ferroelectric LiTaO3 (R3c) | PBE | calculated direct gap Eg,dir: 3.855 eV [experiment: smallest direct gap 4.9 eV (298 K)]
RuPdNi2Ge4 (Pm) | LAK | calculated VBM–CBM gap: 0.0 eV